Simulation summary

The recoil ejection of O from the surface of α-cristobalite SiO2(101) with 4.9 single silanols per nm² (12.07 eV O recoil perpendicular to and away from the surface, site 1.50 Å below the outermost atom, 2 O–Si surface bonds, cell area 1.63 nm², 0 K, one run) was studied in r2SCAN molecular dynamics, where its elevation of O relative to its starting height at an elapsed time of 4.57 fs equals 0.54 angstrom, its elevation of O relative to its starting height at an elapsed time of 9.87 fs equals 1.07 angstrom, its elevation of O relative to its starting height at an elapsed time of 15.67 fs equals 1.50 angstrom, its elevation of O relative to its starting height at an elapsed time of 26.07 fs equals 2.05 angstrom, its elevation of O relative to its starting height at an elapsed time of 38.07 fs equals 2.54 angstrom and its elevation of O relative to its starting height at an elapsed time of 53.07 fs equals 3.00 angstrom.

the OH⁺ + S(OH) + 2e⁻ fragmentation channel of gas-phase S(OH)₂ under electron impact was studied in CCSD(T)//ωB97X-D3(BJ) (remark: not checked against measurements), where its thermochemical threshold at 0 K equals 16.04 eV.